DFT results

[HSE06 hybrid DFT] SnScO2 (space group R-3m, No. 166), (11-20)-oriented surface, slab thickness = 4.8 Å (remark: doubtful): work function = 4.04 eV
[HSE06 hybrid DFT] CoNi2Al4 (space group R-3m), (0001) surface, 19.4 Å film: work function = 4.34 eV
[mTASK] Zn6Pd3La2 (space group P-62m, No. 189), (10-10)-oriented surface, slab thickness = 19.8 Å: work function = 2.87 eV
[r2SCAN meta-GGA] Ag5Zr3 (space group P4/mmm, No. 123), (110)-oriented surface, slab thickness = 7.1 Å: work function = 4.10 eV
[TASK] AlZnCuPd (space group P4mm, No. 99), (110)-oriented surface, slab thickness = 12.9 Å: work function = 4.50 eV
[optB88-vdW] MgHfZn (space group P4/nmm), (100) surface, 6.4 Å film: work function = 3.74 eV
[SOGGA] Pt3Cs2Te4 (space group Fmmm, No. 69), (110)-oriented surface, slab thickness = 6.0 Å: work function = 3.18 eV
[DFT-LDA] ZrCoSi (space group P4/nmm), (100) surface, 9.3 Å film: work function = 4.10 eV
[HSE06 hybrid DFT] Cu8Fe (space group I4/mmm, No. 139), (110)-oriented surface, slab thickness = 10.7 Å (remark: not the ground state): work function = 4.30 eV
[GGA-PBEsol] ZnIrY (space group Cmcm, No. 63), (100)-oriented surface, slab thickness = 6.2 Å: work function = 3.67 eV
[r²SCAN+rVV10] Zn2Ag4Ca (space group I4/mmm, No. 139), (101)-oriented surface, slab thickness = 12.5 Å: work function = 4.26 eV
[r2SCAN meta-GGA] RhNi3, (100) film, about 8 Å thick ({0001} on the underlying hexagonal axes): work function = 5.02 eV
[r2SCAN meta-GGA] Ti2Pt2In (space group P4/mbm), (100) surface, 11.0 Å film: work function = 4.10 eV
[WC] YNiIn (space group P-62m), (10-10) surface, 6.4 Å film: work function = 2.62 eV
[HISS] ScZr4In (space group Cmmm), (010) surface, 7.1 Å film: work function = 3.80 eV
[GGA-PBEsol] InTi4MgN2 (space group P-6m2, No. 187), (11-20)-oriented surface, slab thickness = 4.6 Å: work function = 3.60 eV